Simulation summary

Q: What does HSE06+D3(BJ) give for GaAl$_{2}$Tl$_{3}$Se$_{4}$Te$_{2}$ (Cm, No. 8) (remark: doubtful: it includes the strain energy of another functional's geometry)?
A: The energy of mixing from Tl3Ga3Se4Te2 and Tl3Al3Se4Te2 in the Cm structure is -16.59 meV/atom.

Q: What does r²SCAN+rVV10+SOC give for the (001) surface of AuAg (Pmma) (10.0 Å film)?
A: The work function is 5.05 eV.

Task: estimate the LDA result for MoZrN(100) surface (P4/nmm, No. 129) (4.8 Å thick).
Answer: density of states within about 0.2 eV of the Fermi level 1.030 states/eV per atom

Q: What does TM give for Ti$_{3}$S (Cmcm, No. 63) (remark: doubtful: it includes the strain energy of another functional's geometry)?
A: The energy of formation is -0.92 eV per atom.

Q: What does PBEsol+DMFT give for In$_{2}$Ni$_{9}$La (P4/mbm, No. 127)?
A: The largest lasting moment of a d shell in the paramagnet is 0.213 μB, the largest instantaneous moment of a d shell is 1.024 μB and the mass enhancement of the quasiparticles is 1.819.

Q: What does PET-OMat-S (machine-learned potential) give for AlIn$_{4}$P$_{4}$Sb (Imm2, No. 44)?
A: The shear modulus (Hill average) is 27.29 GPa, the Young's modulus (Hill average) is 70.54 GPa, the Poisson's ratio (Hill average) is 0.292, the Vickers hardness (empirical estimate) is 4.121 GPa, the longitudinal speed of sound in a polycrystal is 4.540 km/s and the transverse speed of sound in a polycrystal is 2.459 km/s.

Task: estimate the HSEsol result for Ti9MnGe7 (P1) (middle pair).
Answer: density of states within about 0.4 eV of the Fermi level 0.447 states/eV per atom, spin polarisation near the Fermi level 2.04 %, net spin moment of the cell 4.706 μB and largest spin moment on one atom 3.940 μB

Task: estimate the r²SCAN result for a neutral v$_{\mathrm{Te}}$ center (next to 2 Cr, 1 In and 1 V) in VCr$_{3}$InTe$_{8}$ (R3m, No. 160) (pure-element reservoirs, 26-atom supercell).
Answer: defect formation energy 1.72 eV